Task: estimate the r2SCAN meta-GGA result for SrPt2Ga2 (I4/mmm).
Answer: reflectance at 450 nm 49 %, reflectance at 550 nm 64 %, reflectance at 633 nm 61 % and reflectance at 650 nm 61 %